First-principles data

Crystal	Symmetry	Case	Theory	Result
double perovskite Sr$_{2}$FeSbO$_{6}$	P2$_{1}$/c	at 300 K	r²SCAN+U	κ$_{lat}$ (a axis) 2.9 W/(m K); κ$_{L}$,b 3.2 W/(m K); LTC along the c-axis 2.8 W/(m K)
SrSnSi$_{3}$O$_{9}$	P$\bar{6}$c2	at 600 K	r²SCAN	κ$_{lat}$ 2.2 W/(m K); κ$_{L}$ (isotopically pure) 2.2 W/(m K); lattice thermal conductivity κ$_{L}$ for 100 nm grains 1.8 W/(m K); thermal diffusivity of the lattice 0.82 mm²/s; volumetric heat capacity at constant volume 2.68 MJ/(m³ K); specific-heat-weighted anharmonic phonon linewidth in percent of frequency 3.5